With r²SCAN, we obtain for cubic KCdF₃ (with the lattice vectors of RbCdF₃) an average electron effective mass of 0.47 m_0.

Calculations on rhombohedral Ca₄Se₃ (space group No. 166) with GGA-PBEsol yield a density ρ of 3.369 g/cm^3, an average nearest-neighbour interatomic distance of 2.911 Å, a cell length a of 4.104 Å, a unit-cell parameter c of 40.26 Å and a Ca-site bond distance averaged over the first neighbor shell of 2.919 Å.

With r²SCAN+rVV10, we obtain for trigonal In₂CoAu₃Sn₃ (space group No. 156) (remark: not the ground state) a ΔE_f of -0.03 eV atom⁻¹.

With LDA, we obtain for orthorhombic VNiSi (space group No. 62) a density of states within about 0.4 eV of the Fermi energy of 0.798 states/eV per atom.

Calculations on C16H4Cl4N4 (space group P-1) (at 6 GPa) with SG4 yield an average electron effective mass of 1.11 m_0.

With r²SCAN+D3(BJ), we obtain for ZrTiSe2Te2 (space group P3m1) (at 3 GPa) a volume strain ε_V of -7.779 %.

With PET-OMAD-S (machine-learned potential), we obtain for CaIn2Te4 (space group I422) (-4.5% biaxial strain in the (001) plane) a strain energy per atom of 24.12 meV per atom and a mean in-plane stress σ_∥ (positive = tensile) of -2.827 GPa.

Calculations on trigonal CsTlTaCl₆ (space group No. 156) (under biaxial strain of +3% in the (0001) plane) with r²SCAN yield a theoretical band gap E_g of 0.00 eV.

With PET-OMAD-S (machine-learned potential), we obtain for tetragonal Zr₃Rh₂Pt (space group No. 123) (remark: without LO-TO splitting) a maximum zone-center phonon frequency (no LO-TO splitting) of 194 cm⁻¹.

Calculations on monoclinic ordered Si₀.₅Ge₂.₅N₄ (space group No. 6) (+5.4% shear, axes [001] and [010]) with LDA (remark: doubtful) yield a hole effective mass m_h* harmonically averaged over directions of 7.290 m_0.

Calculations on orthorhombic TaP (space group No. 63) (under biaxial strain of -2% in the (001) plane) with GGA-PBEsol yield an average volume per atom of 14.5 Å³ per atom.

Calculations on C11b Cr₂Al (+2% [100] uniaxial strain, lateral dimensions fixed) with LDA yield a density of states within about 0.2 eV of the Fermi energy of 0.882 states/eV per atom and a Fermi-surface average of v_F of 2.654 10⁵ m/s.

Calculations on cubic MoAlF₆ (space group No. 225) with Hartree-Fock yield a magnetic moment of 0.38 μB per atom.

With SevenNet-0 (machine-learned potential), we obtain for rhombohedral SrRhBr₆ (space group No. 166) a min. optical phonon freq. at Γ (imag. as negative) of 16.56 cm⁻¹.

With MS0, we obtain for Zr4Pd4In2BiSb (space group I-4) (+1% biaxial strain in the (001) plane) a theoretical lowest direct band-gap energy E_dir of 0.505 eV.

Calculations on ScB3N4 (space group Amm2) (Imm2 order) with LDA (remark: doubtful: a label or description may not fit the structure that was computed) yield a relative energy vs. P4̄3m ordering of -183.3 meV per atom.

With r²SCAN, we obtain for MnP-type MoAs a density of states within about 0.2 eV of the Fermi energy of 0.539 states/eV per atom.

Calculations on perovskite-type ScRh₃B with GGA-PBEsol yield a density of states within about 0.2 eV of the Fermi energy of 0.628 states/eV per atom.

With CAM-B3LYP, we obtain for monoclinic ordered Cu₂Zn₀.₅Cd₀.₅GeSSe₃ (space group No. 8) (at a pressure of 3 GPa) a theoretical band gap E_g of 3.85 eV.

With r²SCAN+SOC, we obtain for cubic TiRh₇ (space group No. 225) an average volume per atom of 13.8 Å³ per atom.

Calculations on BaSCl (space group C2/m) with LDA (remark: doubtful) yield a hole effective mass m_h* harmonically averaged over directions of 1.355 m_0.

Calculations on tetragonal TaCo₂Al₃ (space group No. 123) with SevenNet-0 (machine-learned potential) (remark: without LO-TO splitting) yield a maximum zone-center phonon frequency (no LO-TO splitting) of 371 cm⁻¹.

Calculations on orthorhombic CaVB₃O₇ (space group No. 67) with PBE+U yield a ΔE_f of -2.95 eV atom⁻¹.

Calculations on trigonal ordered In₀.₅Ga₀.₅S (space group No. 156) with LDA yield an average electron effective mass of 0.16 m_0.

With SevenNet-l3i5 (machine-learned potential), we obtain for orthorhombic Gd₄PtHg₂Ga (space group No. 47) (ε_[010] = -2.25%, uniaxial) a strain energy per atom of 1.327 meV per atom and a uniaxial stress σ (positive in tension) of -0.755 GPa.

Calculations on Cs2KMoCl6 (space group Fm-3m) with r²SCAN yield a hole effective mass m_h* harmonically averaged over directions of 3.435 m_0, a Voigt–Reuss–Hill shear modulus of 10.36 GPa, an E_VRH of 26.73 GPa, a stiffness matrix element C11 of 50.19 GPa, a stiffness matrix element C12 of 6.70 GPa and a stiffness matrix element C44 of 5.99 GPa.

With r²SCAN, we obtain for monoclinic Ba₃Cu₆SiGe₂ (space group No. 12) (C2/m configuration, 56% heteroatomic pairs) a theoretical band gap E_g of 0.00 eV.

Calculations on Sn2Ge2SeSTe2 (space group Pm) (at 3 GPa) with HSE06 yield a cell length a of 7.119 Å, a lattice parameter b of 4.110 Å, a unit-cell parameter c of 7.317 Å, a density ρ of 6.142 g/cm^3, an average nearest-neighbour interatomic distance of 2.767 Å and a distance from selenium to the closest atom in its first coordination shell of 2.819 Å.

With HSE06, we obtain for V4O9 (space group Pnma) (+1% uniaxial strain along [010]) a highest spin moment of any atom of 0.823 μB.

With HSE06, we obtain for monoclinic CsUO₃Br (space group No. 11) (ε_[010] = +3%, uniaxial) a theoretical lowest direct band-gap energy E_dir of 3.508 eV.

With rVV10, we obtain for monoclinic C₄H₁₀Se (space group No. 4) (at a pressure of 2 GPa) a theoretical band gap E_g of 3.18 eV.

Calculations on rhombohedral LiBrF₆ (space group No. 166) with r²SCAN (remark: doubtful) yield an average electron effective mass of 2.26 m_0.